First-principles data

## α-cristobalite SiO2(101) with 4.9 single silanols per nm², reaction O-SiH2Me* + H2O → O-SiHMe(OH)* + H2 (co-reactant's ligand exchange; following O-H* + SiH3Me → O-SiH2Me* + H2; the grafted Si is bonded to one O of the surface), 1.63 nm² cell
r2SCAN+rVV10 results
zero-point correction to the barrier height measured from the adsorbed reactants: -0.09 eV
ZPE(TS) − ZPE(separated reactants): 0.01 eV
ZPE contribution to the adsorption energy of the intact reactant: 0.10 eV
ΔZPE (separated reactants → separated products): -0.10 eV

## Ge(111) covered by 1 ML H (one per top Ge atom), etch step (*Ge)3GeCl + HF(g) → (*Ge)2GeClF + *GeH (HF breaking the Ge-Ge back bond), 1.25 nm² cell
r2SCAN+rVV10 results
zero-point energy correction to the activation barrier, relative to the adsorbed state: -0.14 eV
zero-point vibrational energy correction to the TS energy, with separated reactants as the zero of energy: -0.08 eV
ZPVE correction to the adsorption energy before reaction: 0.06 eV
ZPE correction to the reaction energy (separated reactants → product): 0.01 eV